Calculated properties

PbSn3Te4 in Cmmm by r2SCAN+rVV10 → electron effective mass m<sub>n</sub>* (density of states) 0.36 m₀, N<sub>c</sub> at 300 K 5.3e+18 cm⁻³, energy difference between the first and second conduction bands 0.00 eV, hole effective mass 0.036 m₀, hole DOS effective mass 0.042 m₀, 300 K effective density of valence-band states N<sub>V</sub> 2.1e+17 cm⁻³; vs measured: Pb0.25Sn0.75Te (alloy, NaCl type, Fm-3m): hole mass 0.316 m_e (6.5e+20 carriers per cm³, 77 K, susceptibility mass, p-type, Drude fit, infrared reflectivity)
tetragonal SrGeAs<sub>2</sub> in I-42d, #122 by r2SCAN+rVV10 → electron effective mass m<sub>n</sub>* (density of states) 0.95 m₀, N<sub>c</sub> at 300 K 2.3e+19 cm⁻³, energy difference between the first and second conduction bands 0.47 eV, hole effective mass 0.26 m₀, hole DOS effective mass 0.30 m₀, 300 K effective density of valence-band states N<sub>V</sub> 4.2e+18 cm⁻³
creedite (Ca<sub>3</sub>Al<sub>2</sub>(SO<sub>4</sub>)(OH)<sub>2</sub>F<sub>8</sub>·2H<sub>2</sub>O) by DFT-r2SCAN → electron effective mass m<sub>n</sub>* (density of states) 0.56 m₀, N<sub>c</sub> at 300 K 1.1e+19 cm⁻³, energy difference between the first and second conduction bands 1.24 eV, hole DOS effective mass 24 m₀, 300 K effective density of valence-band states N<sub>V</sub> 2.9e+21 cm⁻³, ΔE(VB1–VB2) 0.00 eV
monoclinic SrAu<sub>2</sub>(SO<sub>4</sub>)<sub>4</sub> in C2/m, #12 by DFT-r2SCAN → electron effective mass m<sub>n</sub>* (density of states) 17 m₀, N<sub>c</sub> at 300 K 1.7e+21 cm⁻³, energy difference between the first and second conduction bands 0.07 eV, hole effective mass 10 m₀, hole DOS effective mass 13 m₀, 300 K effective density of valence-band states N<sub>V</sub> 1.2e+21 cm⁻³
C20H12N2O8 in P-1 by r2SCAN+rVV10 → electron effective mass m<sub>n</sub>* (density of states) 5.4 m₀, N<sub>c</sub> at 300 K 3.2e+20 cm⁻³, energy difference between the first and second conduction bands 1.45 eV, hole effective mass 16 m₀, hole DOS effective mass 15 m₀, 300 K effective density of valence-band states N<sub>V</sub> 1.4e+21 cm⁻³
orthorhombic MgSnAsP in I2<sub>1</sub>2<sub>1</sub>2<sub>1</sub>, #24 by r2SCAN+rVV10 → electron effective mass m<sub>n</sub>* (density of states) 0.13 m₀, N<sub>c</sub> at 300 K 1.2e+18 cm⁻³, energy difference between the first and second conduction bands 0.36 eV, hole effective mass 0.58 m₀, hole DOS effective mass 0.88 m₀, 300 K effective density of valence-band states N<sub>V</sub> 2.1e+19 cm⁻³
rhombohedral Ag<sub>8</sub>SeCl<sub>6</sub> in R-3, #148 by DFT-r2SCAN → electron effective mass m<sub>n</sub>* (density of states) 0.24 m₀, N<sub>c</sub> at 300 K 2.9e+18 cm⁻³, energy difference between the first and second conduction bands 3.11 eV, hole effective mass 2.3 m₀, hole DOS effective mass 5.8 m₀, 300 K effective density of valence-band states N<sub>V</sub> 3.5e+20 cm⁻³
triclinic C<sub>14</sub>H<sub>24</sub>Cu<sub>2</sub>O<sub>22</sub> in P-1, #2 by r2SCAN+rVV10 → electron effective mass m<sub>n</sub>* (density of states) 13 m₀, N<sub>c</sub> at 300 K 1.1e+21 cm⁻³, CB1–CB2 separation within the CBM spin channel 0.00 eV, separation between E<sub>c</sub>↑ and E<sub>c</sub>↓ 2.60 eV, hole effective mass 15 m₀, hole DOS effective mass 7.7 m₀
cubic Rb<sub>2</sub>NdPuO<sub>6</sub> (rubidium neodymium plutonium oxide) in Fm-3m, #225 by DFT-r2SCAN → electron effective mass m<sub>n</sub>* (density of states) 18 m₀, N<sub>c</sub> at 300 K 1.9e+21 cm⁻³, CB1–CB2 separation within the CBM spin channel 0.00 eV, hole effective mass 4.4 m₀, hole DOS effective mass 26 m₀, 300 K effective density of valence-band states N<sub>V</sub> 3.4e+21 cm⁻³
orthorhombic Li<sub>3</sub>Mg<sub>2</sub>F<sub>7</sub> (lithium magnesium fluoride) in Cmc2<sub>1</sub>, #36 by DFT-r2SCAN → electron effective mass m<sub>n</sub>* (density of states) 0.65 m₀, N<sub>c</sub> at 300 K 1.3e+19 cm⁻³, energy difference between the first and second conduction bands 1.57 eV, hole effective mass 16 m₀, hole DOS effective mass 11 m₀, 300 K effective density of valence-band states N<sub>V</sub> 9e+20 cm⁻³
CsLiFe2Cl8 in C2/m by r2SCAN+U+rVV10 → electron effective mass m<sub>n</sub>* (density of states) 16 m₀, N<sub>c</sub> at 300 K 1.6e+21 cm⁻³, CB1–CB2 separation within the CBM spin channel 0.00 eV, hole effective mass 4.2 m₀, hole DOS effective mass 4.9 m₀, 300 K effective density of valence-band states N<sub>V</sub> 2.8e+20 cm⁻³
tetragonal ZrSe<sub>2</sub> (zirconium diselenide) in I4/m, #87 by r2SCAN+rVV10 → electron effective mass m<sub>n</sub>* (density of states) 2.7 m₀, N<sub>c</sub> at 300 K 1.1e+20 cm⁻³, energy difference between the first and second conduction bands 0.00 eV, hole effective mass 0.53 m₀, hole DOS effective mass 1.3 m₀, 300 K effective density of valence-band states N<sub>V</sub> 3.6e+19 cm⁻³
monoclinic LiLa<sub>2</sub>TcO<sub>6</sub> (lithium lanthanum technetium oxide) in P2<sub>1</sub>/c, #14 by DFT-r2SCAN → electron effective mass m<sub>n</sub>* (density of states) 2.6 m₀, N<sub>c</sub> at 300 K 1e+20 cm⁻³, CB1–CB2 separation within the CBM spin channel 0.00 eV, separation between E<sub>c</sub>↑ and E<sub>c</sub>↓ 0.78 eV, hole effective mass 5.7 m₀, hole DOS effective mass 6.3 m₀
C28H20Br2HgN8O2 in P-1 by r2SCAN+rVV10 → electron effective mass m<sub>n</sub>* (density of states) 5.4 m₀, N<sub>c</sub> at 300 K 3.1e+20 cm⁻³, energy difference between the first and second conduction bands 0.05 eV, hole effective mass 3.3 m₀, hole DOS effective mass 4.8 m₀, 300 K effective density of valence-band states N<sub>V</sub> 2.6e+20 cm⁻³
triclinic Li<sub>4</sub>HP<sub>5</sub>O<sub>15</sub> in P-1, #2 by DFT-r2SCAN → electron effective mass m<sub>n</sub>* (density of states) 0.58 m₀, N<sub>c</sub> at 300 K 1.1e+19 cm⁻³, energy difference between the first and second conduction bands 1.15 eV, hole effective mass 21 m₀, hole DOS effective mass 19 m₀, 300 K effective density of valence-band states N<sub>V</sub> 2.1e+21 cm⁻³
triclinic Na<sub>2</sub>TiV<sub>2</sub>Se<sub>6</sub> (sodium titanium vanadium selenide) in P-1, #2 by DFT-r2SCAN → electron effective mass m<sub>n</sub>* (density of states) 3.5 m₀, N<sub>c</sub> at 300 K 1.6e+20 cm⁻³, CB1–CB2 separation within the CBM spin channel 0.00 eV, separation between E<sub>c</sub>↑ and E<sub>c</sub>↓ 0.47 eV, hole effective mass 1.6 m₀, hole DOS effective mass 2.0 m₀